[r²SCAN-D4//ωB97X-D3(BJ)] the gas-phase ion-pair formation e⁻ + Al(OH)2 → Al(OH)⁺ + OH⁻ + e⁻ (remark: not checked against measurements): thermochemical reaction threshold ΔE(0 K) = 10.67 eV
[rev-vdW-DF2//r²SCAN+rVV10] bare Ru(0001), reaction Ru(EtCp)2 → C14H17Ru* + H* (by C-H scission; Ru(EtCp)2 = bis(ethylcyclopentadienyl)ruthenium) at a full inhibitor layer of ethanethiol (bound by EtSH → C2H5S* + ½ H2; 6.3 per nm²), 1.57 nm² cell (remark: not checked against measurements): final-state energy with products adsorbed, relative to reactants at infinite separation = 1.95 eV
[HSE06 on r²SCAN geometries] InGaZnO4 in the amorphous state, In atom (neighbours O at 2.00, 2.11, 2.17, 2.24 and 2.25 Å; nearest metal Ga at 3.09 Å; 2.81 Å from the defect) at interstitial H (charge +1; as a hydroxyl; nearest metals Zn at 2.4 Å, Ga at 2.5 Å, In at 2.8 Å, In at 2.9 Å and Zn at 2.9 Å) (remark: such values missed their lab check, which had only other elements; a learned potential made the glass; includes a lasting rearrangement of the glass): nuclear quadrupole interaction constant C_Q(¹¹⁵In) = -284 MHz, EFG asymmetry parameter η = 0.72
[hybrid DFT (HSE06)] an O vacancy with added N near the interface of amorphous HfO2 on amorphous InGaZn4O7, 6.7 Å into the amorphous InGaZn4O7 from interface 1 (remark: one site in one model; a lower structure may be missing; not checked against measurements): energy required to remove the N atom to a free atom, with the Fermi level at the CBM of amorphous InGaZn4O7 = 3.87 eV
[PBEsol + Boltzmann transport with a constant mean free path] cubic Be2Nb (space group Fd-3m), r²SCAN geometry (remark: not checked against measurements): three-axis-averaged transverse orbital Δρ/ρ(0) at Bℓ = 100 T nm (ℓ the mean free path) = 2.3 %, three-axis-averaged transverse orbital Δρ/ρ(0) at Bℓ = 1000 T nm (ℓ the mean free path) = 59 %, orbital Δρ∥/ρ0 averaged over three axes at Bℓ = 100 T·nm = 1.1 %, orbital Δρ∥/ρ0 averaged over three axes at Bℓ = 1000 T·nm = 16 %
[r²SCAN + transition-state theory with r²SCAN vibrations] CaSi2 (space group R-3m), interstitial Si (remark: this method missed its lab check on diffusion in compounds; the barrier is too low for transition-state theory): log10 of the defect diffusivity in the basal plane in cm²/s at 300 °C = -2.9
[r²SCAN+rVV10] clean Mo(110), reaction [CHO2]* + Mo(CO)6 → [CHO2]Mo(CO)5* + CO at a full inhibitor layer of HCOOH (bound by HCOOH → CHO2* + ½ H2; 7.2 per nm²), less one molecule per cell,, 1.54 nm² supercell (remark: not checked against measurements): apparent barrier (transition state vs. separated reactants) = 0.70 eV, activation energy from the adsorbed state = 1.62 eV, final-state energy with products adsorbed, relative to reactants at infinite separation = -0.75 eV, reaction energy between isolated reactants and isolated products = 0.86 eV
[PBE0-D3(BJ)//ωB97X-D3(BJ)] gaseous Ni(CO)3(SMe2), name: tricarbonyl(dimethyl sulfide)nickel (remark: not checked against measurements; the double hybrid and the other functionals disagree): IE_v = 7.48 eV, adiabatic ionization potential = 7.04 eV, EA (adiabatic, anion made up of loosely associated fragments) = 0.64 eV
[HSE06 on r²SCAN geometries] amorphous In-Ga-Zn oxide (In:Ga:Zn = 3:1:1), O atom (bonded to 4 In at 2.11 to 2.37 Å), defect-free, quenched sample 3 (remark: such values missed their lab check; a learned potential made the glass): oxygen-17 quadrupolar coupling C_Q = 1.18 MHz
[rev-vdW-DF2//r²SCAN+rVV10] HfF4 (amorphous), reaction Hf* + 4 F* + 2 NH3(g) → Hf vacancy + HfF4(NH3)2(g) at a top Hf atom (originally bonded to 6 F), 1.39 nm² surface cell (remark: not checked against measurements; one site of one small amorphous model): overall reaction energy per atom removed = 0.45 eV
[LAK + Landauer transport] (110)-oriented all-bcc Mo/Ta/Mo sandwich with a spacer of 7 Ta monolayers, bottom-to-top order, ≤3.1% strain, close-packed directions aligned (remark: the same calculation in r2SCAN missed its lab check on sharp joins of pure metals; an idealized interface): areal resistance = 0.814 fΩ m², ⟨R⟩, average electron reflection probability = 46.8 %, specific Landauer conductance (per unit area) = 0.5751 ×10¹⁵ S/m²
[DFT (r2SCAN)] V_OH defect (one H inside an O vacancy) in a-In-Ga-Zn-O with In:Ga:Zn = 1:3:2, q = 0, H–Ga = 1.58 Å, H–Zn = 2.09 Å, nearest O at 2.66 Å from H (remark: a learned potential made the glass): q_Bader(H) = -0.42 e
[hybrid DFT (HSE06)] chlorine adatom on free-standing monolayer hexagonal BN (remark: not checked against measurements): E^f[D^0] with Cl2(g) as the reservoir = 0.97 eV
[DFT (PBEsol)] cubic tungsten (space group Im-3m), In_W at the 1/2⟨111⟩ screw dislocation, 1/2⟨111⟩ dislocation, line along ⟨111⟩, one defect every 8.2 Å along the dislocation (remark: the same calculation in r2SCAN missed its lab check): defect–dislocation binding energy, positive for attraction = 0.75 eV
[transition-state theory on optB88-vdW//r²SCAN+rVV10] clean Cu(111), reaction SiH2I2 → SiHI2* + H*, at a gas pressure of 10 Pa, in a 0.88 nm² simulation cell (remark: r2SCAN+rVV10 missed its lab check on sticking probabilities; the adsorbed molecule has a nearly broken bond; with estimated vibrations): log10(k/s⁻¹) from the adsorbed state at 250 °C = 1.5
[optB88-vdW//rev-vdW-DF2] Ru(chd)(CO)2 adsorbed on Al-terminated RuAl(100), chd: 1,3-cyclohexadiene (remark: the same calculation in rev-vdW-DF2 missed its lab check): ΔE_form (ref. Ru(s), CH4(g), H2O(g), H2(g)) = 7.28 eV
[HSE06 ΔSCF on r²SCAN geometries] diamond (carbon), N_C–O_C, charge -1, atom: C with 1 O at 1.37 Å and 3 C at 1.51 to 1.58 Å, 1.4 Å from the defect (remark: such values missed their lab check): C 1s XPS chemical shift relative to the defect-free host = 0.51 eV
[DFT (PBEsol)] CsCl-type TlY, r²SCAN geometry: ballistic conductance per unit area across the (001) plane = 0.388 ×10¹⁵ S/m², ballistic conductance per unit area across the (110) plane = 0.409 ×10¹⁵ S/m², ballistic conductance per unit area across the (111) plane = 0.404 ×10¹⁵ S/m²
[LAK on r²SCAN geometries] amorphous InGaO_x (In/Ga = 2/1), In atom (bonded to 5 O; 3.97 Å from the defect) at an O vacancy (charge +2; the missing O was bonded to 3 In and 1 Ga; nearest metals Ga at 2.1 Å, In at 2.2 Å, In at 2.6 Å, In at 2.6 Å and Ga at 3.3 Å) (remark: such values missed their lab check, which had only other elements; a learned potential made the glass): nuclear quadrupole interaction constant C_Q(¹¹⁵In) = 147 MHz
[rev-vdW-DF2//r²SCAN+rVV10] β-Si3N4(0001) with 6.0 OH and 6.0 NH per nm², reaction O-H* + Hf(NMe2)4 → O-Hf(NMe2)3* + HNMe2 (Hf(NMe2)4 = tetrakis(dimethylamido)hafnium) at a full inhibitor layer of (dimethylamino)trimethylsilane (bound by SiMe3(NMe2) + H* → SiC3H9* + C2H7N; 2.0 per nm²), 1.50 nm² cell (remark: not checked against measurements; the slab has a lower form): final-state energy with products adsorbed, relative to reactants at infinite separation = 0.49 eV, reaction energy between isolated reactants and isolated products = 0.24 eV
[HISS] interstitial F in amorphous In-Ga-Zn oxide (In:Ga:Zn = 4:1:1), at a site where it rests at charge -1 as a fluoride ion, with F bonded to In at 2.18 Å, In at 2.20 Å, Zn at 2.23 Å, Fermi level at the conduction band minimum, against ½F2 (remark: a learned potential made the glass; not checked against measurements; one site in one model): E_form, charge state -1 = -3.87 eV
[DFT (PBEsol)] HfO2 (polar orthorhombic, No. 29) doped with Ta on 12.5% of cation sites and N on 6.25% of anion sites, zero pressure, one Hf28Ta4O60N4 SQS: mean static relative permittivity at constant strain = 24.0, εa at fixed strain (static, long axis) = 21.5, clamped static relative permittivity along b = 25.8, static k value along the polar c axis at fixed strain = 24.6
[rev-vdW-DF2] SiHBr3 adsorbed on Si-terminated HfSi(210) (axes b < c < a) (remark: some starts fell apart, so it may be short-lived): adsorption-induced change in zero-point energy = -0.04 eV, net QTAIM charge on the adsorbate = -1.02 e, work-function difference between the surface with and without the adsorbate, one adsorbate per 1.07 nm² = 0.40 eV, highest harmonic vibrational frequency of the adsorbate = 1404 1/cm
[TASK on r²SCAN+rVV10 geometries] short-circuited Ru(0001)/Hf0.5Zr0.5O2(111)/Ru(0001) capacitor with a polar Pca2_1 film, 6 cation planes thick, ordered alloy, hcp Ru strained to fit the film, abrupt single-domain model, polarization counted from cubic fluorite, with 1 O added for each outermost cation at its top interface (remark: not checked against measurements): polarisation-induced change in mean electron barrier Δφn (both interfaces, up state minus down state) = -0.10 eV